At the r²SCAN level, La2Pd2Tl (P4/mbm) shows a formation energy of -0.85 eV per atom. At the HSE12s level, Fe3Pd4 (C2/m) shows a density of states within about 0.2 eV of the Fermi level of 0.300 states/eV per atom, a spin polarisation near the Fermi level of -14.77 % and a largest spin moment on one atom of 3.641 μB. At the r2SCAN0 level, Cd3HgSeTe3 (P3m1) shows a volume of 33.0 Å³ per atom. At the r²SCAN level, Mg2AgO6I (R3) (R3 order with 88% unlike pairs) shows a calculated band gap of 0.64 eV. According to LDA, W2TiS6 (P-6m2) (remark: doubtful: it includes the strain energy of another functional's geometry) has a formation energy of -1.10 eV per atom. According to GAM, FeIr4In3 (P4/mmm) (+1.2% biaxial strain in the (001) plane) (remark: doubtful: it relaxed to a cell whose proportions differ from the given one's by over 8%) has a density of states within about 0.2 eV of the Fermi level of 0.802 states/eV per atom, a spin polarisation near the Fermi level of -39.06 %, a largest spin moment on one atom of 3.419 μB, an energy relative to the unstrained cell of 1.687 meV/atom and a mean in-plane stress, positive in tension of 0.480 GPa. According to rMS-RPBEl, MgCd2HgS4 (I-42m) has an onset of strong absorption (10 per μm) of 2.806 eV, a reflectance at 589 nm of 19.99 %, a refractive index at 589 nm of 2.589, an extinction coefficient at 589 nm of 0.250, a refractive index at 193 nm of 2.307 and an extinction coefficient at 193 nm of 1.498. At the r²SCAN level, YNi2Sb (P6_3/mmc) shows a volume of 17.5 Å³ per atom.